hexagonal elemental ruthenium (Ru) [P63/mmc, hexagonal], N–vacancy complex, N adjacent to 3 Ru, relative to the vacancy-free host and N2 gas by PBEsol on rescaled r²SCAN geometries (remark: not checked against measurements) -> heat of solution without zero-point correction 3.34 eV, impurity solution energy after r2SCAN zero-point correction 3.36 eV
surface reaction CF3C(O)O_ads → CF2C(O)O_ads + F_ads on single-crystal Cu(111) by RPBE//rev-vdW-DF2 (remark: not checked against measurements) -> energy change of the surface reaction, each species adsorbed on its own 1.35 eV
the product complex of the gas-phase ligand exchange Ga(C2H5)3 + Al(CH3)3 → Ga(C2H5)2(CH3) + Al(C2H5)(CH3)2, singlet by PW6B95-D3(BJ)//ωB97X-D3(BJ) (remark: not checked against measurements) -> relative enthalpy ΔH at 298 K (isolated reactants taken as zero) -63.8 kJ mol⁻¹
β-trisilicon tetranitride, Pt interstitial, charge +1, spin 1/2, about Ci symmetry, nucleus: Si with 4 N at 1.73 to 1.74 Å, 5.65 Å from the atom with the most spin, mean of 2 alike by DD-PBE0 on HSE06 geometries -> site spin magnetisation (Voronoi-cell integration) 0.000 electrons
amorphous SiO2 with 4.1 OH per 100 Å² of surface, reaction O-H* + HfCp(NMe2)3 → O-Hf(C5H5)(NMe2)2* + HNMe2 (HfCp(NMe2)3 = (cyclopentadienyl)tris(dimethylamido)hafnium) at a full inhibitor layer of methanesulfonic acid (bound by MeSO3H + OH* → CH3SO3* + H2O; 3.4 per nm²), supercell area 1.45 nm², p_gas = 10 Pa by transition-state theory on rev-vdW-DF2//r²SCAN+rVV10 (remark: not checked against measurements; a spectator ligand has slipped on or left its metal; from a constrained structure, not a true saddle; one patch of a glass that a learned potential made; the slab has a lower form; with estimated vibrations) -> base-10 logarithm of the per-site net rate in s⁻¹ at 150 °C, assuming no competing reactions -28.2, base-10 logarithm of the per-site net rate in s⁻¹ at 250 °C, assuming no competing reactions -23.7, base-10 logarithm of the per-site net rate in s⁻¹ at 350 °C, assuming no competing reactions -20.7
InGaZnO4 (R3m) with F on 6.25% of the O sites (3.1×10²¹ cm⁻³), crystal with Ga and Zn in separate layers, periodic array of neutral dopants, site beside 1 Ga and 3 Zn, at the undoped r2SCAN lattice, site symmetry 3m, no spin-orbit coupling by LAK on r²SCAN geometries (remark: not checked against measurements; another form is close in energy, and other methods may prefer it) -> number of delocalised electrons contributed per dopant 1
amorphous-phase Si4O5N2, reaction Si-O + H2O → Si-OH + H-O of one molecule with one Si-O bond, attack at the Si of one SiO2N2 unit, 1.65 Å bond picked for low saddle-point energy, leaving O shared by 2 Si with a bridging angle of 91° by r²SCAN on r²SCAN+rVV10 geometries (remark: the same calculation in r2SCAN+rVV10 missed its lab check on reaction energies; a learned potential made the glass) -> overall reaction energy from the free gas molecule and guest-free glass to the product (negative if downhill) -0.97 eV
4H-SiC(0001), with one H on each top Si atom, reaction Si-H* + MoOCl4 → Si-(MoOCl4·H)*, 0.98 nm² cell by rev-vdW-DF2//r²SCAN+rVV10 (remark: r2SCAN+rVV10 missed its lab check on barriers; on the hexagonally stacked one of this polytype's two terraces) -> ΔETS (vs. separated reactants) 1.16 eV
bare W(110), MoCl5 adsorbed on a full inhibitor layer of diethyl sulfide (bound by Et2S → C2H5S* + C2H5*; 2.7 per nm²), less one molecule per cell,, 1.48 nm² cell by transition-state theory on rev-vdW-DF2//r²SCAN+rVV10 (remark: not checked against measurements; the inhibitors move aside, over an unknown barrier; with estimated vibrations) -> activation energy of non-dissociative desorption at 400 °C (Arrhenius) 5.47 eV, base-10 logarithm of the rate constant for desorption of the intact molecule in s⁻¹ at 250 °C -35.1, base-10 logarithm of the rate constant for desorption of the intact molecule in s⁻¹ at 400 °C -23.3, base-10 logarithm of the rate constant for desorption of the intact molecule in s⁻¹ at 550 °C -15.8
hydroxylated monoclinic HfO2(-111), with 2.3 terminal OH, 2.3 bridging OH and 2.3 H2O per nm², etch step *Hf + *OH + HBr(g) → *Hf-Br + H2O(g) (HBr turning OH into H2O), 1.31 nm² cell by RPBE//r²SCAN+rVV10 (remark: not checked against measurements; no saddle was found) -> overall activation energy with desorption included, taken as the largest climb from any state to a later one 0.36 eV
atomic oxygen occupying a subsurface interstice of cobalt/silicon-terminated CoSi(100), 1.3 O atoms/nm², lowest-energy site within 2.15 Å below the surface by rev-vdW-DF2 (remark: this method missed its lab check on pure metals) -> energy relative to adsorbed O 2.68 eV
the reaction Ru(CH3CH(CH2)CH3)Cl(CO)3* → Ru(CH3C(CH2)CH3)Cl(CO)3* + H* on Al-terminated RuAl(100) by r²SCAN+rVV10//rev-vdW-DF2 (remark: this method puts whole depositions too far uphill) -> energy change of the surface reaction, each species adsorbed on its own 0.55 eV
SF6/hydroxylated anatase TiO2(001), terminal OH density 4.7 nm⁻², intact molecule, surface coverage 0.78 nm^-2 by HSE06-D3//r²SCAN+rVV10 (remark: not checked against measurements; the real surface's reconstruction is left out) -> Ead (negative values indicate attraction to the surface) -0.31 eV
reaction [WO2(C2H3O2)(OH)3]²⁻ + C2H4O2 ⇌ [WO2(C2H3O2)2(OH)2]²⁻ + H2O in aqueous solution, ligand, in any protonation state: acetate by PBE0-D3(BJ)/SMD//B3LYP-D4 with no outer waters (remark: not checked against measurements, and ωB97M-V/SMD's mean absolute error on binding constants is 8.1 log units) -> decadic logarithm of Keq at 25 °C 3.6
clean Ge(001)-2×1, neutral Ga atom on Ge's site, 1.28 nm² cell by HSE06-D3(BJ)//r²SCAN+rVV10 (remark: r2SCAN+rVV10 missed its lab check; may include the trapping of the dopant's carrier) -> ΔE(9→top), negative when favorable -0.36 eV, ΔE_seg (L9 → L2), <0 favourable -0.05 eV, E(layer 3, between dimer rows) − E(layer 9) -0.13 eV, third-layer segregation energy under a dimer row, referenced to the ninth layer, negative if favourable -0.01 eV, segregation energy from the ninth to the fourth atomic layer (between the dimer rows), negative if favourable -0.07 eV, ΔE(9→4) under a dimer row, negative when favorable 0.03 eV
wurtzite AlN with Ca on 8.33% of the cation sites and V on 4.17% of the cation sites, stress-free, one quasi-random Al42Ca4V2N48 cell, lowest unconstrained path found for polarization reversal in 48 formula units by r²SCAN+rVV10 (remark: not checked against measurements) -> energy barrier for polarization reversal 66.1 meV per formula unit
gaseous methylsilane (SiH3Me), Si atom (bonded to 3 H and C), free gas-phase molecule by r²SCAN on r²SCAN+rVV10 geometries -> Bader effective charge of silicon in the ground state 2.65 e, final-state Bader charge of Si, including the core-hole charge 1.74 e
bare Ir(111), surface Ir atom (bonded to 9 Ir, and to N of the adsorbate; 0.1 Å above the adsorbate-free surface's top heavy atom; one of 2 alike) beside intact adsorbed SiMe2(NMe2)2, coverage 0.98 per nm² by RPBE ΔSCF on r²SCAN+rVV10 geometries (remark: its lab check passed, but had no case like this) -> Ir 4f7/2 core-level binding energy (CLBE, Fermi-level reference, aligned to one measured peak) 60.58 eV, Ir 4f7/2 core-level shift with respect to the substrate line -0.23 eV
Ga2O3 with an amorphous structure, Ga atom (bonded to 4 O; 2.73 Å from the defect) at an O vacancy (charge +2; the missing O was bonded to 2 Ga; nearest metals Ga at 2.4 Å, Ga at 2.7 Å, Ga at 3.0 Å, Ga at 3.3 Å and Ga at 3.5 Å) by LAK on r²SCAN geometries (remark: such values missed their lab check; a learned potential made the glass) -> ⁷¹Ga C_Q -27.9 MHz
clean Mo(110) vs. amorphous SiO2 with 4.1 OH/nm², initial uptake of dicarbonyl(methylcyclopentadienyl)(nitrosyl)molybdenum with no inhibitor, gas-phase precursor at a pressure of 10 Pa by transition-state theory on r²SCAN+rVV10 (no better than guessing on published processes) (remark: this method missed its lab check on sticking probabilities; first steps on ideal surfaces, not a film's selectivity; one patch of a glass that a learned potential made; the slab has a lower form; this approach missed its lab check on selectivity; uptake on Mo(110) may be too high) -> log10(R_Mo(110)/R_SiO2) for uptake at 150 °C 13.4, log10(R_Mo(110)/R_SiO2) for uptake at 250 °C 11.8, log10(R_Mo(110)/R_SiO2) for uptake at 350 °C 10.7
(2×1)-reconstructed Si(100) carrying one H on every dimer atom, etch step (*Si)SiH3 + *Si-H → *Si-*Si + SiH4(g), where the two that stay were already bonded before the step (SiH4 leaving, with a neighbour's H; once the site has reacted with 2 H2), A = 1.18 nm² per surface cell by r²SCAN+rVV10 (remark: not checked against measurements) -> reaction energy (to separated products), optimal site found 1.63 eV, reaction energy with the products still adsorbed 1.73 eV
amorphous InGaZnO4, In atom (bonded to 5 O; 3.12 Å from the defect) at interstitial H (charge -1; as a hydroxyl; nearest metals Zn at 2.4 Å, Ga at 2.4 Å, Zn at 2.5 Å, In at 2.7 Å and In at 2.8 Å) by LAK on r²SCAN geometries (remark: such values missed their lab check, which had only other elements; a learned potential made the glass; metals trap two of the electrons, and in HSE06 such forms are almost never as stable as charge +1) -> ¹¹⁵In NQCC (C_Q) 186 MHz
surface reaction RhHF5_ads → RhF5_ads + H_ads on single-crystal Rh(111) by harmonic transition-state theory on RPBE//rev-vdW-DF2 -> log10(kf/s⁻¹) at 200 °C 12.3, log10(kf/s⁻¹) at 300 °C 12.4, log10(kf/s⁻¹) at 400 °C 12.5, log10 of the reverse rate coefficient in s⁻¹ per surface site at 300 °C, for unit coverages of the reacting species 4.4
Li/Al co-substituted wurtzite ZnO with cation-site fractions of 16.7% Li and 16.7% Al, stress-free, Zn32Li8Al8O48 SQS supercell, one configuration, monodomain by HSE06 (remark: the same calculation in r2SCAN+rVV10 missed its lab check) -> piezoelectric strain coefficient d33 10.6 pm/V, piezoelectric strain coefficient d31 -4.7 pm/V, piezoelectric strain coefficient d15 -8.9 pm/V, d33,f with in-plane substrate clamping, along c 6.33 pm/V
elementary step cyclo[C(CH3)CH2CH2CH2CH2]* → cyclo[C(CH3)CH2CH2CH2CH]* + H* on the Al/Sc-terminated Al3Sc(111) surface by harmonic transition-state theory on r²SCAN+rVV10//rev-vdW-DF2 (remark: the same calculation in rev-vdW-DF2 missed its lab check on barriers) -> log10(kf/s⁻¹) at 200 °C 8.4, log10(kf/s⁻¹) at 300 °C 9.3, log10(kf/s⁻¹) at 400 °C 10.0, log10 of the reverse rate coefficient in s⁻¹ per surface site at 300 °C, for unit coverages of the reacting species 6.1
clean NiAl(110), N atom (bonded to 2 H and C, and to Al of the surface) of intact adsorbed tBuNH2, adsorption density 1.08 nm⁻² by PBEsol ΔSCF on r²SCAN+rVV10 geometries (remark: not checked against measurements) -> core-level N 1s binding-energy shift (relative to N bonded to 2 H and C in gaseous tBuNH2, after adding the adsorbate-free surface's work function) 0.09 eV
gas-phase dissociative ionization e⁻ + WCl5(NEtMe) → WCl4(NEtMe) + Cl⁺ + 2 e⁻ by PBE0-D3(BJ)//ωB97X-D3(BJ) (remark: not checked against measurements) -> reaction threshold energy from thermochemistry at 0 K 15.23 eV
gaseous TaI3, name: tantalum triiodide by PBE0-D3(BJ)//ωB97X-D3(BJ) (remark: not checked against measurements; probably a little low, as the bonds to iodine come out too short) -> anion vertical detachment energy 2.06 eV
the reaction Ni(tmeda)Cl2* → Ni(CH3N(CH2)CH2CH2N(CH3)CH3)Cl2* + H* on Ni/Si-terminated NiSi(111) precovered with 2.6 Si per nm², 1.54 nm² cell, tmeda: tetramethylethylenediamine by optB88-vdW//rev-vdW-DF2 (remark: the same calculation in rev-vdW-DF2 missed its lab check on clean surfaces' barriers) -> transition-state energy referenced to the vapour-phase reactant 0.00 eV
sp²-bonded a-BN, one He atom, guest stationary in the most stable position of one cell, its centre 3 Å from the nearest atom of the empty glass, nearest guest–host pair He–B at 3.00 Å by r²SCAN+rVV10 (remark: the glass is a bond-switching model) -> helium partial charge from Bader analysis -0.01 e, maximum host-atom displacement 0.00 Å, strain energy E_strain of the host glass 0.00 eV
sapphire (aluminum(III) oxide), Si-on-O substitution, charge state +4, off-site Si (interstitial–vacancy-like), free-carrier scattering neglected, defect concentration 1×10²⁰ cm⁻³, directionally averaged by HSE06 (partly with r²SCAN force constants) + T-matrix and Boltzmann transport (remark: the same calculation in r2SCAN missed its lab check on dopants that give free carriers) -> lattice thermal conductivity at 300 K with defect scattering from the mass difference only 36.7 W/(m·K)
B1 magnesium monoxide, C-on-Mg substitution, 1 × 10²⁰ defects per cm³ in the -2 charge state, 2 unpaired spins each, carbon displaced to an interstitial-like position next to its vacated site, excluding scattering by free carriers by r²SCAN + T-matrix and Boltzmann transport (remark: this method missed its lab check on dopants that give free carriers; the defect's scattering is probably a little low; leaves out scattering by the defect's spin or reorientation) -> lattice thermal conductivity suppression (1 − κL/κL,0) at 300 K 41 %, defect contribution to the thermal resistivity at 300 K 13 m K/kW